Calculated properties

At the rigid-ion Morse (force field) level, orthorhombic Zn2SiO4 (Cmc2_1, no. 36) shows a frequency of the highest optical mode at Γ in the computed cell of 881.4 cm⁻¹. At the DFT (PBEsol) level, cubic BaCl2 shows a frequency of the highest optical mode at Γ in the computed cell of 164.3 cm⁻¹.